DFT results

CaMnO3 [Imma] was studied in r2SCAN+U, where its cell volume per atom equals 10.3 Å^3/atom.

Within r2SCAN+rVV10, TaMoTe4 [Pmma] is found to have a cell volume per atom of 26.2 Å^3/atom.

SiC [P-6m2] was studied in GGA-PBE, where its total magnetic moment per atom equals 0.00 Bohr magnetons per atom.

Within HSE, RbAuBr3 [I4/mmm] is found to have a calculated energy gap of 0.56 eV.

Tl2VI4 [Pbam] was studied in GGA-PBE, where its heat of formation equals -0.56 eV/atom.

Within r²SCAN, LaIn3 [Pm-3m] is found to have a bulk modulus of 55 GPa.

Within r2SCAN+rVV10, ThBi2 [P4/nmm] is found to have a total magnetic moment per atom of 0.00 Bohr magnetons per atom.

ZrSe2S [P21/m] was studied in r²SCAN, where its heat of formation equals -1.31 eV/atom.